DFT results

DD-RSH-CAM predicts that a Ru interstitial in orthorhombic AsGeSe [Pnna] (remark: a lower state may be missing; less sure for a partly filled d or f shell; a charge may not be stable; this method missed its lab check) has a (3+/2+) defect level above the top of the valence band of 0.02 eV, a (3+/2+) defect level below the bottom of the conduction band of 2.46 eV, a (2-/3-) defect level above the top of the valence band of 2.44 eV and a (2-/3-) defect level below the bottom of the conduction band of 0.04 eV.

rev-vdW-DF2 predicts that Pt_ad on free-standing ML β-As (remark: the same atoms are lower as another defect; such values missed their lab check) has a (0/1-) defect level above the top of the valence band of 1.37 eV, a (0/1-) defect level below the bottom of the conduction band of 0.19 eV and a CTL (0/-1) w.r.t. vacuum of -4.12 eV.

HISS gives Si on the Zr site in monoclinic O2Zr (total spin moment of 0 μB in the 0 charge state and 1 μB in the -1 charge state, with a metastable structure in the -1 charge state) (remark: this method missed its lab check) a (0/1-) defect level above the top of the valence band of 5.93 eV and a (0/1-) defect level below the bottom of the conduction band of 0.20 eV.

r²SCAN+rVV10 + SOC gives Pb substituting for Se in free-standing monolayer 2H-WSe2 (remark: such values missed their lab check) a (1+/0) defect level above the top of the valence band of -0.09 eV, a (1+/0) defect level below the bottom of the conduction band of 1.50 eV, a CTL (+1/0) w.r.t. vacuum of -5.18 eV, a (0/1-) defect level above the top of the valence band of 0.93 eV, a (0/1-) defect level below the bottom of the conduction band of 0.48 eV and a CTL (0/-1) w.r.t. vacuum of -4.16 eV.

r²SCAN with HSE06 band edges predicts that N on O's site in HfO2 [Pca21] (on the 4a site with 3 Hf + 1 O neighbours at a mean 2.21 Å) (remark: the host's gap may be too narrow; this method missed its lab check) has a (4+/3+) defect level above the top of the valence band of 0.79 eV, a (4+/3+) defect level below the bottom of the conduction band of 5.29 eV, a (3+/2+) defect level above the top of the valence band of 1.29 eV, a (3+/2+) defect level below the bottom of the conduction band of 4.79 eV, a (2+/0) defect level above the top of the valence band of 1.58 eV and a (2+/0) defect level below the bottom of the conduction band of 4.51 eV.

DD-r²SCAN gives Fe on the Al site in alpha-Al2O3 (total spin moment of 4 μB in the +1 charge state and 5 μB in the 0 charge state, with a metastable structure in the +1 charge state) a (1+/0) defect level above the top of the valence band of 1.37 eV and a (1+/0) defect level below the bottom of the conduction band of 8.78 eV.

DD-r²SCAN predicts that Ag on the Al site in wurtzite AlN (lowest formation energy configuration for each q) (remark: not checked against measurements) has a (1-/2-) defect level above the top of the valence band of 2.96 eV, a dε(-1/-2)/dP, referenced to the VBM of 11 meV/GPa and a shift per unit pressure of the (-1/-2) trap depth measured from the conduction band edge, E_C − E_T of 33 meV/GPa.

DD-r²SCAN gives a defect pair of a H interstitial and Si on the La site in hexagonal La2O3 [P-3m1] (lowest formation energy configuration for each q) (remark: not checked against measurements) a (0/2-) defect level above the top of the valence band of 5.34 eV, a dε(0/-2)/dP, referenced to the VBM of 26 meV/GPa and a shift per unit pressure of the (0/-2) trap depth measured from the conduction band edge, E_C − E_T of -23 meV/GPa.

DD-RSH-CAM gives a Ni interstitial in B20 RuSi (remark: an unsure finite-size correction; a lower state may be missing; spin-orbit coupling matters here, and is left out; less sure for a partly filled d or f shell; a charge may not be stable; this method missed its lab check) a (0/2-) defect level above the top of the valence band of 0.43 eV and a (0/2-) defect level below the bottom of the conduction band of 0.04 eV.

DD-r²SCAN gives Pt on the Mg site in cubic MgO [Fm-3m] (lowest formation energy configuration for each q) (remark: not checked against measurements) a (2+/1+) defect level above the top of the valence band of 3.66 eV, a dε(+2/+1)/dP, referenced to the VBM of 3 meV/GPa and a shift per unit pressure of the (+2/+1) trap depth measured from the conduction band edge, E_C − E_T of 62 meV/GPa.

r²SCAN+rVV10 gives free-standing 1T-ZrS2 monolayer with Mn at the Zr site (remark: such values missed their lab check) a (0/1-) defect level above the top of the valence band of 1.05 eV, a (0/1-) defect level below the bottom of the conduction band of 0.48 eV, a CTL (0/-1) w.r.t. vacuum of -5.75 eV, a (1-/2-) defect level above the top of the valence band of 1.61 eV, a (1-/2-) defect level below the bottom of the conduction band of -0.07 eV and a CTL (-1/-2) w.r.t. vacuum of -5.19 eV.

DD-PBE0 on r²SCAN geometries gives a single Mg interstitial in amorphous SiOₓ, x = 1.5 (mean over the most stable site of each cell) (remark: not checked against measurements; the glass is a bond-switching model) a (2+/0) defect level above the top of the valence band of 2.70 eV.

r²SCAN+rVV10 with HSE06 band edges predicts that a B interstitial in 2H-S2W (remark: a lower state may be missing; a charge may not be stable) has a (1+/0) defect level above the top of the valence band of 0.36 eV, a (1+/0) defect level below the bottom of the conduction band of 1.22 eV, a (0/1-) defect level above the top of the valence band of 0.58 eV and a (0/1-) defect level below the bottom of the conduction band of 1.00 eV.

DD-r²SCAN gives a defect pair of an O monovacancy and C on the O site in monoclinic HfO4Zr [Pc] (ordered phase of the alloy, minimum-energy defect configuration at each q) (remark: its two charges lie on unlike sites or axes; not checked against measurements) a (0/2-) defect level above the top of the valence band of 4.84 eV, a dε(0/-2)/dP, referenced to the VBM of 7 meV/GPa and a shift per unit pressure of the (0/-2) trap depth measured from the conduction band edge, E_C − E_T of 7 meV/GPa.

r²SCAN with HSE06 band edges + a hydrogenic model with r²SCAN's band mass predicts that As on the Si site in 3C-CSi (remark: this method missed its lab check) has a (1+/0) defect level above the top of the valence band of 2.19 eV and a (1+/0) defect level below the bottom of the conduction band of 0.04 eV. Experiment gives CSi (4H, P63mc) a defect level below the conduction band of 127 meV (for As, donor, cubic site).

r2SCAN predicts that a defect pair of a N monovacancy and antisite Si on the N sublattice in β-N4Si3 (3-fold Si-coordinated N site (mean distance 1.73 Å) and 3-fold Si-coordinated N site (mean distance 1.74 Å), total magnetic moment 0 μB for q = +2 and 1 μB for q = +1, metastable configuration for q = +2) (remark: this method missed its lab check) has a (2+/1+) defect level above the top of the valence band of 0.82 eV and a (2+/1+) defect level below the bottom of the conduction band of 4.17 eV.